Crystal  System  Method  Te charge in Knizia's intrinsic atomic orbital scheme [e]  net IAO partial charge on the bound malonate [e]  IAO charge per coordinated OH group (avg.) [e]  IAO charge on the most positive H [e]
aqueous [Te(C3H3O4)(OH)3]  seesaw, singlet, ligand bound by 1 carboxyl O, protonated at carboxyl O; ligand, in any protonation state: malonate  ωB97M-V/SMD//B3LYP-D4 with no outer waters  2.13  -0.71  -0.48  0.419